{"compound": "Sc2GeTe4", "space_group": "C2/m", "system": "temperature: 300, carriers: electrons, doping: 19", "method": "r²SCAN", "mobility of electrons at 300 K by AMSET along the second-best axis [cm²/(V s)]": 62, "share of polar phonons in the pure crystal's scattering of electrons at 300 K [%]": 98, "rate at which polar phonons scatter electrons in the pure crystal at 300 K [per ps]": 63.9, "mobility with 10¹⁹ electrons per cm³ at 300 K by AMSET [cm²/(V s)]": 65, "conductivity with 10¹⁹ electrons per cm³ at 300 K by AMSET [S/cm]": 105, "peak power factor with electrons at 300 K by AMSET along the best axis [μW/(cm K²)]": 17.0}